* unpassivated (100) surface of silicon with p(2×2)-ordered asymmetric dimers, etch step XeF2(g) → 2 F (each on 1 Si) + Xe (near the surface, with no covalent bond to it) (XeF2 breaking its Xe-F bond), cell area 1.18 nm²: rev-vdW-DF2//r2SCAN+rVV10 (remark: not checked against measurements) relative energy of the product (separated reactants = 0) -7.58 eV
* a free-standing (-111) film of 6 cation layers cut from monoclinic (P21/c) HfO2, bare, doped with 1 Zr for Hf per 44 Å² cell, dopants in the middle layers: r2SCAN+rVV10 (remark: not checked against measurements) mean Zr ECoN 6.7, avg. bond length (Zr) 2.136 Å, mean Bader charge qB of zirconium 2.68 e, change in bond vectors far from the dopant atoms (mean) 0.00 Å